Crystal  Case  Functional  Remark  Result
Ir(C2H5)F5* → IrF5* + C2H5* on Al/Ir-terminated IrAl(110)  -  rev-vdW-DF2  this method missed its lab check; only an estimate, as no saddle converged  reaction barrier measured from the adsorbed reactant 0.76 eV
decomposition of adsorbed Al(acac)(N(CH3)2)2 to adsorbed Al(N(CH3)2)2 and adsorbed acetylacetonate on the Al/Co-terminated (110) surface of CoAl  acac: acetylacetonate  RPBE//rev-vdW-DF2  the reactant is unbound in this method, so this means little  reaction barrier measured from the adsorbed reactant 0.68 eV
reaction TiCl4* → TiCl3* + Cl* on Si-terminated C54-TiSi2(111) precovered with 5.9 Cl per nm²  slab cell with a surface area of 1.36 nm²  RPBE//rev-vdW-DF2  the surface itself rearranges; the layer rearranges into a higher form than its reference, and a lower one may exist; the reactant is unbound in this method, so this means little  reaction barrier measured from the adsorbed reactant 0.47 eV
dissociation of adsorbed N(CH3)2 into CH3NCH2* and H* on Si-terminated NiSi2(111)  -  optB88-vdW//rev-vdW-DF2  the same calculation in rev-vdW-DF2 missed its lab check  reaction barrier measured from the adsorbed reactant 0.99 eV
CH3C(O)CC(CH)O* dissociation to CH2C(O)CC(CH)O* + H* at the (110) surface of molybdenum  -  optB88-vdW//rev-vdW-DF2  the same calculation in rev-vdW-DF2 missed its lab check  reaction barrier measured from the adsorbed reactant 0.96 eV
the reaction SiCl2I2* → SiCl2I* + I* on Si-terminated Mo3Si(110)  -  optB88-vdW//rev-vdW-DF2  the same calculation in rev-vdW-DF2 missed its lab check; the barrier may be too low, as DFT didn't follow the whole path; the saddle is mainly another motion than the bond's breaking  reaction barrier measured from the adsorbed reactant 0.29 eV; transition-state energy relative to the gas-phase reactant -1.87 eV
reaction Ru(tmm)(CO)* → Ru(tmm)* + CO* on Ru(10-15)  tmm: trimethylenemethane  rev-vdW-DF2  this method missed its lab check  reaction barrier measured from the adsorbed reactant 0.26 eV
reaction Al(CH3CH(CH2)CH3)2(CH3)* → Al(CH3CH(CH2)CH3)2* + CH3* on Al-terminated Al3Ta(110)  -  RPBE//rev-vdW-DF2  a bond is so stretched that an adsorbate may be little more than its pieces  reaction barrier measured from the adsorbed reactant 0.41 eV
SiI3CH3* dissociation to SiI2CH3* + I* at the (111) surface of copper  -  rev-vdW-DF2  this method missed its lab check  reaction barrier measured from the adsorbed reactant 0.05 eV; transition-state energy relative to the gas-phase reactant -0.81 eV
dissociation of adsorbed CNH2 into adsorbed NH2 and adsorbed C on the Si-terminated (112) surface of tetragonal WSi2  -  rev-vdW-DF2  this method missed its lab check; the surface itself rearranges  reaction barrier measured from the adsorbed reactant 0.93 eV
reaction Ru(tmm)(CO)3* → Ru(CH2C(CH)CH2)(CO)3* + H* on Ru/Si-terminated CsCl-type RuSi(110) precovered with 2.4 tmm per nm²  1.7 nm² cell, tmm: trimethylenemethane  rev-vdW-DF2  this method missed its lab check on clean surfaces' barriers  reaction barrier measured from the adsorbed reactant 1.22 eV; transition-state energy relative to the gas-phase reactant 0.65 eV; ΔΔE_TS (covered − clean, each vs. gas phase) 0.22 eV
the reaction SiF3N(CH3)2* → N(CH3)2* + SiF3* on Co/Si-terminated CoSi(100)  -  RPBE//rev-vdW-DF2  the saddle is mainly another motion than the bond's breaking; the reactant is unbound in this method, so this means little  reaction barrier measured from the adsorbed reactant 0.68 eV
surface reaction Co(cyclo[C(CHCH3)CHCHCHCH])_ads → Co_ads + cyclo[C(CHCH3)CHCHCHCH]_ads on Co(0001)  -  RPBE//rev-vdW-DF2  -  reaction barrier measured from the adsorbed reactant 0.35 eV
BHF* dissociation to BH* + F* at the (110) surface of tungsten  -  rev-vdW-DF2  this method missed its lab check  reaction barrier measured from the adsorbed reactant 1.07 eV
scission of surface-bound CHCHC(CHC)CHC into surface-bound CCHCCHC and C2H2 on Ni(111)  -  rev-vdW-DF2  this method missed its lab check  reaction barrier measured from the adsorbed reactant 0.89 eV
the reaction RhCl(CO)2* → RhCl(CO)* + CO* on Rh(111) precovered with 23.8 B per nm²  1.01 nm² cell  rev-vdW-DF2  this method missed its lab check on clean surfaces' barriers; the surface itself rearranges; an adsorbed state may be short-lived; it may split as it lands; the layer has a lower arrangement that the search missed; the barrier may be too high, as the path starts above the reactants' lowest state; the layer rearranges into a lower form than its reference  reaction barrier measured from the adsorbed reactant 0.81 eV
CH2NH2* ⟶ CH2NH* + H* at the Ni-terminated (100) facet of δ-phase Ni2Si (lattice constants b < a < c)  -  optB88-vdW//rev-vdW-DF2  the same calculation in rev-vdW-DF2 missed its lab check  reaction barrier measured from the adsorbed reactant 1.17 eV
decomposition of chemisorbed or physisorbed AlCl2 to surface-bound AlCl and Cl on Al/Ni-terminated NiAl(110)  -  rev-vdW-DF2  this method missed its lab check; the saddle has no imaginary mode on a rigid slab  reaction barrier measured from the adsorbed reactant 0.45 eV
PO* ⟶ O* + P* at the Si-terminated RhSi(011) surface (MnP structure, lattice constants b < a < c)  -  r2SCAN+rVV10//rev-vdW-DF2  the same calculation in rev-vdW-DF2 missed its lab check  reaction barrier measured from the adsorbed reactant 1.14 eV
Mo(PF3)6* → Mo(PF3)5* + PF3* on the Si-terminated (10-11) surface of hexagonal MoSi2  -  RPBE//rev-vdW-DF2  the reactant is unbound in this method, so this means little  reaction barrier measured from the adsorbed reactant 1.47 eV
reaction Ti(N(CH3)2)3(Cp)* → Ti(N(CH3)2)2(Cp)* + N(CH3)2* on Al-terminated Al3Ti(110)  -  rev-vdW-DF2  this method missed its lab check  reaction barrier measured from the adsorbed reactant 0.58 eV; transition-state energy relative to the gas-phase reactant -0.53 eV
the reaction Ir(CH3C(O)CC(CH3)O)(CO)2* → Ir(CO)2* + CH3C(O)CC(CH3)O* on Ir(111)  -  r2SCAN+rVV10//rev-vdW-DF2  the same calculation in rev-vdW-DF2 missed its lab check  reaction barrier measured from the adsorbed reactant 0.46 eV
elementary step Ta(NH2)F* → Ta(NH)F* + H* on the N-terminated (10-11) surface of ε-phase TaN  -  rev-vdW-DF2  this method missed its lab check  reaction barrier measured from the adsorbed reactant 0.84 eV
the reaction Sc(CH3CH(CH2)CH3)I2* → ScI2* + CH3CH(CH2)CH3* on Al/Sc-terminated Al3Sc(111)  -  rev-vdW-DF2  this method missed its lab check; the saddle is mainly another motion than the bond's breaking  reaction barrier measured from the adsorbed reactant 0.68 eV